Simulation summary

Compound	Space group	Theory	Hole polaron mass [m_e]
GeO	P212121	r2SCAN	1.3
Bi6Se10Sn	R-3m	r²SCAN+rVV10 and r²SCAN	0.48
BaAl2Se2S2	Cccm	r²SCAN+rVV10 and r²SCAN	2.1
F4La2Te	R-3m	r2SCAN	3.1
GaHf2Pd2Sb	I-42d	r2SCAN	0.70
CuIn3P2Te2	P-4m2	r²SCAN+rVV10 and r²SCAN	0.40
As2CdK4	R-3m	r²SCAN+rVV10 and r²SCAN	6.1
Ga2MgSe2Te2	C2	r²SCAN+rVV10 and r²SCAN	0.51
GaAlSe3	Cmc21	r²SCAN+rVV10 and r²SCAN	1.4
Ag2O3Si	P212121	r2SCAN	8.0
MoSeTe3W	P3m1	r²SCAN+rVV10 and r²SCAN	0.75
Ag2In2S3Te	C2	r²SCAN+rVV10 and r²SCAN	0.52